According to r2SCAN, hexagonal aluminium nitride (P-6m2, #187) has a calculated VBM–CBM gap of 0.75 eV. Experimentally, AlN (phase not stated) has a band gap of 6.0 eV (gate dielectric). At the PET-OMat-S (machine-learned potential) level, orthorhombic Al4CoTh (Cmcm, #63) (remark: without LO-TO splitting) shows a highest Γ-point phonon frequency of 408 cm-1.